Simulation summary

## trigonal Hf2S10TaZr2 (P-3m1, No. 164), neutral missing S atom (site 2 of 5), 45-atom supercell
HSE12 results
mean density of states in a window of roughly ±0.4 eV centred on E_F: 0.137 states/eV per atom

## trigonal C6HfTa5 (P-3m1, No. 164), Sc replacing Hf, site fraction 1/4
r2SCAN results
remark: doubtful
substitution energy E_sub: 0.04 eV

## Sr2CuSb (I4/mmm)
HSE06 results
calculated E_g: 0.48 eV

## rhombohedral IrNiSi4 (R-3m, No. 166), (11-20) surface, 5.9 Å slab
r2SCAN results
average nearest-neighbor distance: 2.319 Å
separation of the film's two opposite outermost atomic planes: 3.838 Å
shortest interatomic distance: 2.271 Å

## hexagonal ClHOSr (P63mc, No. 186), Br replacing Cl, site fraction 1/8
DD-RSH-CAM results
calculated largest energy gap near the Fermi level: 8.553 eV
calculated gap between the highest occupied and lowest unoccupied levels: 8.553 eV

## Sc3Si5 (P31m), Ga substituting for Si (6-fold site), 1 in 15
HSEsol results
mean density of states in a window of roughly ±0.4 eV centred on E_F: 0.270 states/eV per atom

## monoclinic Al2Pd5 (C2, No. 5)
r2SCAN results
lattice parameter a: 8.234 Å
b-axis lattice constant: 12.17 Å
c lattice constant: 8.289 Å

## Sr2Ag2TeSBr2 (Imma)
PBEsol results
calculated E_g: 0.86 eV

## BCPdY, slab cut parallel to the (100) plane, ~9 Å thick, indexed on the ordered crystal's axes, outermost Pd replaced by Pt
HSE06 results
calculated E_g: 0.00 eV

## InGa5AlSb7 (Cm), far pair
mBEEF results
remark: doubtful: it includes the strain energy of another functional's geometry
energy change ΔE on forming the pair from isolated defects: -0.024 eV

## Sc2TiRh5B2 (P4/mbm), Ta substituting for Sc, 1 in 8
r2SCAN results
lattice parameter a: 9.236 Å
c lattice constant: 3.134 Å
average distance from the dopant site to its 17 nearest neighbors: 2.918 Å
volumetric strain based on volume per atom: -0.161 %

## tetragonal ordered CuGa0.5Al0.5Te2 (I-42m, No. 121), neutral missing Al atom, 32-atom simulation cell, with respect to the elemental phases
PBEsol results
remark: doubtful
defect formation energy: 1.74 eV